HSE gives a neutral Rh vacancy (13-fold site) in YHf2Rh3 [P4/mmm] (24-atom cell) a density of states within about 0.4 eV of the Fermi energy of 0.538 states/eV per atom.
GGA-PBEsol gives a gallium dopant on a platinum site (GaPt) in intermetallic IrCo2Pt [P4/nmm, No. 129] (site fraction 1/8) a density of states within about 0.4 eV of the Fermi energy of 1.381 states/eV per atom, a spin polarization near the Fermi level of -14.33 %, a net spin magnetisation per cell of 25.62 μ_B and a largest single-site spin moment (m_max) of 1.780 μ_B.
r²SCAN gives a neutral Ge vacancy in NaInGe [F-43m] (24-atom cell) a density of states within about 0.4 eV of the Fermi energy of 0.131 states/eV per atom.
GGA-PBEsol predicts that a neutral gallium-on-tin antisite defect (GaSn) in intermetallic Y6GaSn2 [P-62m, No. 189] (supercell size: 27 atoms) has a density of states within about 0.4 eV of the Fermi energy of 1.371 states/eV per atom.
GGA-PBEsol predicts that the hafnium zirconium oxide HfZrO [P2/m, No. 10] has a density of states within about 0.4 eV of the Fermi energy of 0.441 states/eV per atom, an isotropic shear modulus μ (Hill approximation) of 108.9 GPa, a Young's modulus E in the Hill approximation of 270.5 GPa, a formation energy referenced to the Pnnm phases of Zr2O and Hf2O of 2.401 meV atom⁻¹, a Poisson's ratio (Voigt–Reuss–Hill average) of 0.242 and a polycrystalline P-wave velocity of 5.546 km s⁻¹.
r2SCAN+rVV10 gives the copper cobalt telluride CuCo2Te4 [I41/amd, No. 141] a density of states within about 0.4 eV of the Fermi energy of 0.337 states/eV per atom.
r²SCAN gives Re substituting for Cu in B2 PdCu [Pm-3m] (1 in 16) a density of states within about 0.4 eV of the Fermi energy of 0.505 states/eV per atom.
MGGAC gives a neutral Ga-on-La antisite in La2Rh4GaSn3 [P-4m2] (30-atom cell) a density of states within about 0.4 eV of the Fermi energy of 0.547 states/eV per atom.